Simulation summary

Task: estimate the GLLB-SC result for GaAl₂N₃ (P6₃mc) (shear strain of +1.8% between the [11̄00] and [0001] directions).
Answer: electron effective mass m* 0.27 m_e

Task: estimate the r2SCAN+D4 result for GaB₇N₈ (Imm2) (under 1.5 GPa).
Answer: computed electronic band gap 1.36 eV

Q: What does PBEsol give for Ga₃P₂As (Imm2)?
A: The computed electronic band gap is 1.29 eV.

Task: estimate the PBEsol result for ordered Ta₀.₂₅Nb₀.₇₅S₂ (P2/m).
Answer: lattice parameter along the a axis 6.211 Å, b-axis lattice constant 3.293 Å, c lattice constant 11.09 Å, calculated density 5.243 g/cc, avg. NN distance rNN 2.419 Å and interaxial angle β in the conventional cell 90.05 °